Ti$_{2}$HfCN$_{2}$ (No. 156) / DFT (PBEsol) / unit cell dimension a: 3.082 angstrom / lattice constant c: 7.485 angstrom